- Mo1 Nb1 (Pm-3m), uniaxial [110] strain of -2%: PET-OMAD-S (machine-learned potential) strain-induced change in total energy 2.882 meV/atom, uniaxial stress (tension positive) -2.827 GPa